Formula	Symmetry	Functional	Result
TlInVBr6	P-31c	r2SCAN+U+rVV10	VB1–VB2 splitting in the spin channel of the VBM 0.00 eV
trigonal TiGeMoO6	P-31c	r2SCAN+U	VB1–VB2 splitting in the spin channel of the VBM 0.00 eV
orthorhombic sodium iron sulfide Na3Fe2S4	Pnma	DFT-r2SCAN	VB1–VB2 splitting in the spin channel of the VBM 0.00 eV
monoclinic potassium cadmium iridium oxide K2Cd2IrO6	C2/m	DFT-r2SCAN	VB1–VB2 splitting in the spin channel of the VBM 0.17 eV
trigonal sodium magnesium uranium chloride NaMgUCl6	P-31c	r2SCAN+U	VB1–VB2 splitting in the spin channel of the VBM 0.00 eV
Tl3Co2PaO6	C2/m	r2SCAN+U	VB1–VB2 splitting in the spin channel of the VBM 0.00 eV
orthorhombic KVPO4·H2O	Pmn21	r2SCAN+U	VB1–VB2 splitting in the spin channel of the VBM 0.03 eV
SrGaMoO5	C2/c	r2SCAN+U	VB1–VB2 splitting in the spin channel of the VBM 0.00 eV
monoclinic CaCo3O(PO4)3	P21/m	r2SCAN+U	VB1–VB2 splitting in the spin channel of the VBM 0.00 eV
Ba3EuBr8	I4/mmm	r2SCAN+rVV10	VB1–VB2 splitting in the spin channel of the VBM 0.03 eV
tetragonal potassium silver vanadium chloride K2AgVCl6	I4/m	r2SCAN+U+rVV10	VB1–VB2 splitting in the spin channel of the VBM 0.01 eV
trigonal KCrTeO6	P312	DFT-r2SCAN	VB1–VB2 splitting in the spin channel of the VBM 0.88 eV
orthorhombic lanthanum manganese nitride LaMnN2	Pmmn	DFT-r2SCAN	VB1–VB2 splitting in the spin channel of the VBM 0.00 eV
orthorhombic barium calcium manganese sulfide BaCaMnS3	Cmcm	r2SCAN+rVV10	VB1–VB2 splitting in the spin channel of the VBM 0.00 eV
K2U3WO12	P-1	r2SCAN+U	VB1–VB2 splitting in the spin channel of the VBM 0.89 eV; energy distance to the opposite-spin VBM 0.04 eV
orthorhombic barium neodymium nickel oxide BaNd2NiO5	Immm	r2SCAN+U	VB1–VB2 splitting in the spin channel of the VBM 0.22 eV
trigonal thallium silver rhodium fluoride TlAgRhF6	P312	DFT-r2SCAN	VB1–VB2 splitting in the spin channel of the VBM 0.05 eV
trigonal potassium bismuth manganese bromide KBiMnBr6	P-31c	r2SCAN+U+rVV10	VB1–VB2 splitting in the spin channel of the VBM 0.00 eV
monoclinic niobium manganese phosphide NbMn2P12	C2/c	DFT-r2SCAN	VB1–VB2 splitting in the spin channel of the VBM 0.00 eV
monoclinic potassium cobalt hafnium selenide KCoHfSe3	P21/m	DFT-r2SCAN	VB1–VB2 splitting in the spin channel of the VBM 0.29 eV
ZnScVO4	C2/m	r2SCAN+U	VB1–VB2 splitting in the spin channel of the VBM 0.00 eV
monoclinic calcium silver plutonium chloride CaAg2PuCl8	P2/m	r2SCAN+rVV10	VB1–VB2 splitting in the spin channel of the VBM 0.00 eV
spinel ZnFe2O4	-	r2SCAN+U	VB1–VB2 splitting in the spin channel of the VBM 0.00 eV
Sr10Mg2Fe3Mo5O30	P-1	r2SCAN+U	VB1–VB2 splitting in the spin channel of the VBM 0.32 eV
monoclinic sodium thallium cerium telluride NaTlCe2Te4	P2/m	r2SCAN+rVV10	VB1–VB2 splitting in the spin channel of the VBM 0.16 eV; energy distance to the opposite-spin VBM 0.21 eV
GdSbO4	P21/c	DFT-r2SCAN	VB1–VB2 splitting in the spin channel of the VBM 0.00 eV
trigonal cesium silver iron bromide CsAgFe2Br8	P-3	r2SCAN+U+rVV10	VB1–VB2 splitting in the spin channel of the VBM 0.00 eV
cubic lutetium copper iron oxide LuCu3Fe4O12	Im-3	r2SCAN+U	VB1–VB2 splitting in the spin channel of the VBM 0.00 eV
monoclinic potassium rhenium bromide K2ReBr6	C2/m	r2SCAN+rVV10	VB1–VB2 splitting in the spin channel of the VBM 0.10 eV
monoclinic rubidium actinium protactinium sulfide Rb2Ac2PaS6	C2/m	r2SCAN+rVV10	VB1–VB2 splitting in the spin channel of the VBM 2.21 eV; energy distance to the opposite-spin VBM 2.26 eV
monoclinic FeTi2O2(PO4)2	P21/c	r2SCAN+U	VB1–VB2 splitting in the spin channel of the VBM 0.00 eV; energy distance to the opposite-spin VBM 1.10 eV
CaNiF5	P21/c	r2SCAN+U	VB1–VB2 splitting in the spin channel of the VBM 0.00 eV